Calculations on Co2AgAl [P3m1] (+2% uniaxial strain along [1-100], other dimensions held) with r²SCAN (remark: without LO-TO splitting) yield a highest optical phonon frequency at Γ of 319 1/cm. Calculations on Cd3Mg2S3Te2 [R3m] with HSE06 (remark: without LO-TO splitting) yield a highest optical phonon frequency at Γ of 369 1/cm. Calculations on zinc-blende CoN with HSE06 (remark: without LO-TO splitting) yield a highest optical phonon frequency at Γ of 683 1/cm. Calculations on HfRu2As2 [I4/mmm] with LDA (remark: without LO-TO splitting) yield a highest optical phonon frequency at Γ of 356 1/cm.